When the reaction 1/2 Br2(g) → Br(surface) on initially clean Ag(100) after adsorption of 6.0 Br atoms per nm² (1.33 nm² cell) is calculated with r2SCAN+rVV10 (remark: this method missed its lab check), the mean reaction energy (from zero up to this coverage) is -2.04 eV and the mean reaction energy (from 3.0 per nm² up to this coverage) is -1.97 eV.
We ran HISS on an O vacancy with added NH near the interface of amorphous Al2O3 on amorphous In3GaZn2O8 (0.4 Å into the amorphous In3GaZn2O8 from interface 1) (remark: one site in one model; not checked against measurements) and found that its binding energy (positive if bound) relative to a free NH radical (charge +1 before and after) is 3.65 eV and its binding energy (positive if bound) relative to a free NH radical (charge 0 before and after) is 4.81 eV.
When interstitial Cl in the subsurface of Al-terminated RuAl(100) (1.4 Cl atoms/nm², most stable site 2.15 to 4.3 Å deep) is calculated with rev-vdW-DF2, the height of Cl above the clean surface's top atoms is -4.19 Å, the distance from Cl to the nearest Al is 2.12 Å, the distance from Cl to the nearest Ru is 2.23 Å and the Bader charge of Cl is -1.01 e.
When a C atom (in C8H18N2W; bonded to 3 H and C; one of 6 alike) of the adsorbed product of the step O-H* + O-W(NtBu)2(NMe2)* → (O)2W(NtBu)2* + HNMe2 (earlier: W(NtBu)2(NMe2)2 binds at O-H and loses NMe2 as HNMe2) on amorphous SiO2 with 4.1 OH per nm² (coverage 0.69 per nm²) is calculated with HSE06 ΔSCF on r2SCAN+rVV10 geometries (remark: its lab check passed, but had no case like this; one small patch, and a learned potential made the glass; the surface is metastable, as it has a lower form; the product may have lower forms), the core-level C 1s binding energy (from the vacuum level of the adsorbate-free surface, calibrated to one measured line) is 289.84 eV.